Simulation summary

formula & symmetry & system & functional & remark & surface energy [J m⁻²] \\
\hline
ScOF & R-3m & (10-11) surface & r2SCAN+rVV10 & - & 0.93 \\
Cu2ZnGeTe2S2 & P1 & (100) surface & r2SCAN+rVV10 & - & 0.54 \\
PbSi$_3$C$_4$ & P$\bar{4}$3m & (211)-oriented surface & r2SCAN & may be polar & 1.95 \\
TaBe & Cmcm & (111) surface & r2SCAN & - & 2.96 \\